Computed values

At the r²SCAN level, a neutral Mo-on-P antisite defect (MoP) (site 3 of 6) in WMo$_3$P$_6$As$_2$ (Cm, #8) (supercell of 36 atoms) shows an average outward displacement of the defect's nearest neighbors of 0.117 Å and a maximum host-atom displacement Δr$_{max}$ of 0.424 Å.
At the r²SCAN level, a neutral Fe-on-S antisite defect (FeS) in RbFeS$_2$O$_8$ (P$\bar{3}$, #147) (supercell of 36 atoms) (remark: not the ground state) shows an average outward displacement of the defect's nearest neighbors of 0.161 Å and a maximum host-atom displacement Δr$_{max}$ of 0.232 Å.
At the r²SCAN level, a neutral Rh-on-Ce antisite defect (RhCe) in Ce$_4$Rh$_{12}$Si (Im$\bar{3}$m, #229) (supercell of 34 atoms) shows an average outward displacement of the defect's nearest neighbors of -0.135 Å and a maximum host-atom displacement Δr$_{max}$ of 0.185 Å.
According to r²SCAN, a neutral Pt vacancy (site 3 of 4) in V2Pt9Zn (P4/mmm) (48-atom cell) has an average outward displacement of the defect's nearest neighbors of -0.068 Å and a maximum host-atom displacement Δr$_{max}$ of 0.094 Å.
At the r²SCAN level, a neutral Rh vacancy (VRh) (site 3 of 4) in Ti$_2$MoRh$_9$ (P4/mmm, #123) (supercell of 48 atoms) shows an average outward displacement of the defect's nearest neighbors of -0.022 Å and a maximum host-atom displacement Δr$_{max}$ of 0.033 Å.
According to r²SCAN, a neutral Al-on-Sb antisite defect (AlSb) (site 5 of 6) in InGa$_4$AlSb$_6$ (Pm, #6) (supercell of 24 atoms) has an average outward displacement of the defect's nearest neighbors of -0.118 Å and a maximum host-atom displacement Δr$_{max}$ of 0.135 Å.
According to r²SCAN, a neutral Br vacancy (VBr) (4-fold site) in Na$_3$Tl$_2$Br$_5$ (C2/m, #12) (supercell of 30 atoms) has an average outward displacement of the defect's nearest neighbors of 0.139 Å and a maximum host-atom displacement Δr$_{max}$ of 0.439 Å.
At the r²SCAN level, a neutral Ag-on-In antisite defect (AgIn) (8-fold site) in AgIn$_3$ (Pm$\bar{3}$m, #221) (supercell of 24 atoms) shows an average outward displacement of the defect's nearest neighbors of -0.125 Å and a maximum host-atom displacement Δr$_{max}$ of 0.125 Å.
At the PBEsol level, a neutral N vacancy (next to 5 Nb and 1 Ti) in Ti3Nb3C2N4 (Pm) (24-atom cell) shows an average outward displacement of the defect's nearest neighbors of 0.015 Å and a maximum host-atom displacement Δr$_{max}$ of 0.039 Å.
At the r²SCAN level, a neutral P-on-Ga antisite defect (PGa) (site 2 of 3) in In$_3$Ga$_3$P$_5$As (P3m1, #156) (supercell of 36 atoms) shows an average outward displacement of the defect's nearest neighbors of 0.028 Å and a maximum host-atom displacement Δr$_{max}$ of 0.168 Å.
According to PBEsol, a neutral S-on-Se antisite (site 2 of 4) in Ge2SSe (Cm) (48-atom cell) has an average outward displacement of the defect's nearest neighbors of -0.049 Å and a maximum host-atom displacement Δr$_{max}$ of 0.086 Å.
According to r²SCAN, a neutral Br vacancy in Fr2LaAgBr6 (Fm-3m) (40-atom cell) has an average outward displacement of the defect's nearest neighbors of -0.929 Å and a maximum host-atom displacement Δr$_{max}$ of 1.615 Å.
According to r²SCAN, a neutral Cd vacancy (VCd) (site 1 of 3) in ordered Cd$_{0.375}$Zn$_{0.625}$Se (Pmm2, #25) (supercell of 32 atoms) has an average outward displacement of the defect's nearest neighbors of -0.199 Å and a maximum host-atom displacement Δr$_{max}$ of 0.236 Å.
According to r²SCAN, a neutral Sn-on-Si antisite defect (SnSi) (next to 1 Ge and 3 Sn) in Sn$_3$Ge$_5$Si$_4$ (Cm, #8) (supercell of 36 atoms) has an average outward displacement of the defect's nearest neighbors of 0.161 Å and a maximum host-atom displacement Δr$_{max}$ of 0.182 Å.
According to r²SCAN, a neutral S vacancy (VS) (site 2 of 4) in ScBiS$_2$ (P1, #1) (supercell of 32 atoms) has an average outward displacement of the defect's nearest neighbors of 0.170 Å.
According to r²SCAN, a neutral Al-on-Ga antisite defect (AlGa) (5-fold site) in Ba$_2$AuGa$_3$Al$_4$ (P$\bar{4}$m2, #115) (supercell of 30 atoms) has an average outward displacement of the defect's nearest neighbors of 0.034 Å and a maximum host-atom displacement Δr$_{max}$ of 0.038 Å.
At the PBEsol level, a neutral Ni-on-Cu antisite defect (NiCu) in Ni$_3$CuO (Pm$\bar{3}$m, #221) (supercell of 40 atoms) shows an average outward displacement of the defect's nearest neighbors of -0.006 Å and a maximum host-atom displacement Δr$_{max}$ of 0.006 Å.
At the r²SCAN level, a neutral Mg vacancy (VMg) in ordered Mg$_{0.5}$Hg$_{0.5}$S (R$\bar{3}$m, #166) (supercell of 28 atoms) shows an average outward displacement of the defect's nearest neighbors of 0.037 Å and a maximum host-atom displacement Δr$_{max}$ of 0.090 Å.
According to r²SCAN, a neutral Sr vacancy (VSr) in SrMg$_2$H$_6$ (P4/mmm, #123) (supercell of 72 atoms) has an average outward displacement of the defect's nearest neighbors of 0.163 Å and a maximum host-atom displacement Δr$_{max}$ of 0.181 Å.
At the r2SCAN+rVV10 level, the neutral point defect V_Se (site 5 of 6) in W3ReS2Se6 (No. 6) (calculated in a cell of 24 atoms) shows an average outward displacement of the defect's nearest neighbors of 0.036 Å and a maximum host-atom displacement Δr$_{max}$ of 0.264 Å.
At the HSE06 level, a neutral Zn-on-Cd antisite defect (ZnCd) in Cd$_2$SnZn$_2$Te$_5$ (Cm, #8) (supercell of 30 atoms) shows an average outward displacement of the defect's nearest neighbors of -0.143 Å and a maximum host-atom displacement Δr$_{max}$ of 0.155 Å.
At the r²SCAN level, a neutral La vacancy (VLa) (next to 3 Rh) in La$_8$Rh$_3$Co (R$\bar{3}$m, #166) (supercell of 24 atoms) shows an average outward displacement of the defect's nearest neighbors of -0.333 Å and a maximum host-atom displacement Δr$_{max}$ of 0.389 Å.
According to r²SCAN, a neutral Al-on-Au antisite defect (AlAu) (13-fold site) in MgAu$_8$Al$_2$ (P$\bar{1}$, #2) (supercell of 33 atoms) has an average outward displacement of the defect's nearest neighbors of -0.031 Å and a maximum host-atom displacement Δr$_{max}$ of 0.434 Å.
According to r²SCAN, a neutral Ga vacancy (site 7 of 8) in Mo8Ga40Ge (R-3) (49-atom cell) has an average outward displacement of the defect's nearest neighbors of -0.072 Å and a maximum host-atom displacement Δr$_{max}$ of 0.621 Å.